Q: What does PBEsol give for the (100) surface of Ga3As2Sb [Imm2] (4.1 Å film)?
A: The mean nearest-neighbor separation is 2.452 Å, the geometric slab thickness excluding atomic radii is 2.953 Å and the min. internuclear distance is 2.415 Å.